Computed values

[DFT (r2SCAN)] BiSbS2O2 (Cmcm): mean nearest-neighbour (NN) distance of antimony for a coordination number of 4 = 2.197 Å